Calculated properties

Formula; Symmetry; Method; Result
Br4 Cs1 Pb1 Rb1; I4mm, no. 107; r2SCAN+rVV10; "convex hull distance ΔE_hull 61 meV/atom; cohesive energy 3.10 eV atom⁻¹; mass density 4.13 g/cm³; ΔHf (incl. SOC) -1.536 eV atom⁻¹"
Rb3Sc3USe8; R-3m; r2SCAN+rVV10; "magnitude of ms(U) with SOC 1.81 μB; net spin moment with SOC 1.89 μB per formula unit"
Ag1 Ca6 Zn1; I4/mmm, no. 139; r²SCAN; "bare plasma frequency ωpl 4.02 eV; Fermi velocity vF (rms) 4.62 ×10⁵ m/s; figure of merit ρ0λ 15.7 ×10⁻¹⁶ Ω m²; minimum plasma frequency 3.98 eV; largest principal plasma frequency 4.12 eV; product of bulk resistivity and mean free path (ρ0λ) along the optimal axis 14.4 ×10⁻¹⁶ Ω m²"
Cu2 Ru1 Zn5; I4/mmm, no. 139; r²SCAN; "Ru 4d PDOS per atom integrated over occupied states 8.1; DOS-weighted average of E − EF over occupied Ru 4d states -2.12 eV; Cu 3d PDOS per atom integrated over occupied states 9.8; DOS-weighted average of E − EF over occupied Cu 3d states -3.45 eV; Zn 3d PDOS per atom integrated over occupied states 10; DOS-weighted average of E − EF over occupied Zn 3d states -7.72 eV"
As3 Ca2 Pd4; I-4m2, no. 119; r²SCAN; "elastic stiffness constant C11 135 GPa; elastic stiffness constant C12 71.8 GPa; elastic stiffness constant C13 79.5 GPa; elastic stiffness constant C33 156 GPa; elastic stiffness constant C44 19.7 GPa; elastic stiffness constant C66 23.0 GPa"
Ge3 La6 S2 Te1; C2/m, no. 12; r2SCAN+rVV10; "λ at the reflectance dip 550 nm; reflectance at the dip 30 %"
InCrF3; P-1; r2SCAN+U+rVV10; valence-band separation Ev1 − Ev2 within the VBM spin channel 0.86 eV
F6 Fr2 Na1 Ni1; I4/mmm, no. 139; r2SCAN+U; on-site magnetic moment m_Ni 0.93 μB